First-principles data

compound; system; functional; remark; result
GaN, layered hexagonal, buckling suppressed by constraint, Y dopant on 33.3% of cation sites; in-plane lattice fixed to that of wurtzite (0001) at -1% biaxial strain, one Ga32Y16N48 special quasirandom structure; LDA; not checked against measurements; "lattice constant a 3.333 Å; lattice constant c 5.244 Å"
thermal ALD of RuAl on Al-terminated RuAl(100) from Ru(chd)(CO)3, then Al(CH3)3, then H2; doses: 10 Pa for 2 s then 100 Pa for 10 s then 100 Pa for 10 s, with 5 s purges, chd: 1,3-cyclohexadiene; a mean-field microkinetic model on optB88-vdW//rev-vdW-DF2 (worse than guessing on published processes); "this model missed its lab check; growth from the precursor alone may be false; the model has no sink for the precursor's carbon, so any that stays limits growth; no growth of RuAl, with solid C favoured; that may be false, as this functional puts deposition too far uphill"; "net Al growth per cycle (100 °C) 0.00 atoms/nm²; net Ru growth per cycle (100 °C) 0.00 atoms/nm²"